Simulation summary

| Compound | System | Functional | Remark | Result |
|---|---|---|---|---|
| bare Si(100), with buckled dimers (p(2×2)) | surface Si atom (bonded to 3 Si, and to Br of the adsorbate; 0.3 Å below the adsorbate-free surface's top heavy atom) beside reacted HBr (split into Br (on Si) and H (on Si)), coverage 0.85 per nm² | r2SCAN ΔSCF on r2SCAN+rVV10 geometries | its lab check passed, but had no case like this; other products may be lower | Si 2p3/2 XPS binding energy referred to the vacuum level of the surface before adsorption and calibrated to a single measured peak 104.97 eV; Si 2p3/2 relative binding energy (substrate line set to zero) 0.72 eV; ΔBE_initial(Si 2p3/2) vs. substrate peak 0.54 eV; final-state relaxation term in BE(Si 2p3/2) − BE(substrate Si 2p3/2) 0.18 eV |
| uncovered (111) face of CoSi2 with a terminal silicon–cobalt–silicon trilayer | surface Si atom (bonded to H, 3 Co and 3 Si; 0.1 Å below the adsorbate-free surface's top heavy atom) beside reacted SiH2(NHtBu)2 (split into C8H21N2Si (on Co and Si) and H (on Co and Si)), 0.91 nm⁻² coverage | PBEsol ΔSCF on r2SCAN+rVV10 geometries | its lab check passed, but had no case like this; other products may be lower | Si 2p3/2 binding energy (referenced to the Fermi level, calibrated to one measured line) 99.30 eV; Si 2p3/2 relative binding energy (substrate line set to zero) -0.28 eV |
| amorphous SiO2 with 4.1 OH per nm² | Si atom (in a molecule with no bond to the surface; bonded to N and 3 C) of intact adsorbed SiMe3(NEt2), coverage 0.69 per nm² | r2SCAN ΔSCF on r2SCAN+rVV10 geometries | its lab check passed, but had no case like this; one small patch, and a learned potential made the glass; the surface is metastable, as it has a lower form; at best metastable, as a reacted form is lower | Si 2p3/2 XPS binding energy referred to the vacuum level of the surface before adsorption and calibrated to a single measured peak 106.06 eV; Si 2p3/2 relative binding energy (substrate line set to zero) -2.80 eV; ΔBE_initial(Si 2p3/2) vs. substrate peak -2.38 eV; final-state relaxation term in BE(Si 2p3/2) − BE(substrate Si 2p3/2) -0.42 eV |
| clean (010) face of orthorhombic NiSi (Pnma, shortest axis b) | surface Si atom (bonded to 4 Ni, and to O of the adsorbate; level with the adsorbate-free surface's top heavy atom) beside intact adsorbed O2, 0.89 nm⁻² coverage | PBEsol ΔSCF on r2SCAN+rVV10 geometries | its lab check passed, but had no case like this; the thin slab distorts; the surface is metastable, as it has a lower form; at best metastable, as a reacted form is lower | Si 2p3/2 binding energy (referenced to the Fermi level, calibrated to one measured line) 99.77 eV; Si 2p3/2 relative binding energy (substrate line set to zero) 0.00 eV |
| β-Si3N4 (0001) surface without adsorbates | surface Si atom (bonded to 3 N, and to O of the adsorbate; 1.6 Å below the adsorbate-free surface's top heavy atom) beside adsorbed atomic O, 0.67 nm⁻² coverage | PBEsol ΔSCF on r2SCAN+rVV10 geometries | its lab check passed, but had no case like this; the surface is metastable, as it has a lower form; a bond of the surface opens | Si 2p3/2 XPS binding energy referred to the vacuum level of the surface before adsorption and calibrated to a single measured peak 107.37 eV; Si 2p3/2 relative binding energy (substrate line set to zero) 0.64 eV |